First-principles data

tetragonal NdAu2Ge2 in I4/mmm, No. 139; r2SCAN (remark: 4f levels left out); computed band-gap energy: 0.00 eV
Mn$_3$Te$_8$ in R$\bar{3}$; HSE06; computed band-gap energy: 0.00 eV
KB3H8 in Cmcm; r2SCAN; computed band-gap energy: 6.22 eV
Rb$_2$Ag$_2$PaSe$_4$ in C2/m; HSE06; computed band-gap energy: 2.00 eV
VPN$_3$ in Amm2; r2SCAN; computed band-gap energy: 0.00 eV
Bi$_2$MgSe$_4$ in Fd$\bar{3}$m; HSE06; computed band-gap energy: 1.77 eV
Fr$_3$Sb in Fm$\bar{3}$m; HSE06; computed band-gap energy: 0.65 eV
C$_{14}$H$_{14}$Br$_2$O$_2$Se in P$\bar{1}$; HSE06; computed band-gap energy: 2.96 eV
ordered Rb$_{0.5}$K$_{0.5}$InCl$_4$ in I$\bar{4}$; HSE06; computed band-gap energy: 5.05 eV
Mn(H$_2$PO$_4$)$_2$·4H$_2$O in P$\bar{1}$; HSE06; computed band-gap energy: 5.49 eV
C$_7$H$_7$CeN$_2$O$_8$ in P$\bar{1}$; HSE06; computed band-gap energy: 2.23 eV
Sc4Zn2Ga5 in P2/m; r2SCAN; computed band-gap energy: 0.00 eV
KP$_2$HS$_6$ in C2/c; r2SCAN+rVV10; computed band-gap energy: 2.54 eV
K$_2$In$_3$ in I4/mmm; HSE06; computed band-gap energy: 0.48 eV
Ba$_6$GeS$_2$Cl$_3$ in C2/m; r2SCAN+rVV10; computed band-gap energy: 0.00 eV
triclinic (NH$_4$)$_2$Mo$_4$O$_{13}$; r2SCAN+rVV10; computed band-gap energy: 3.52 eV
K2LiSrCl5 in Cmc21; r2SCAN+rVV10; computed band-gap energy: 5.71 eV
K$_2$Fe$_2$O(BO$_3$)$_2$ in P321; HSE06; computed band-gap energy: 4.51 eV
SrPd$_4$B in Pnma; r2SCAN; computed band-gap energy: 0.00 eV
MnSnO4 in I41md; HSE06; computed band-gap energy: 2.40 eV
NaCa$_2$SbCl$_8$ in P2/m; HSE06; computed band-gap energy: 3.86 eV
SrNp$_2$N$_4$ in I4$_1$/amd; HSE06; computed band-gap energy: 2.38 eV
ordered LaI$_{0.5}$Br$_{2.5}$ in Pm; HSE06; computed band-gap energy: 4.17 eV
cubic Ba2PdTaO6 in Fm-3m, No. 225; HSE06; computed band-gap energy: 0.00 eV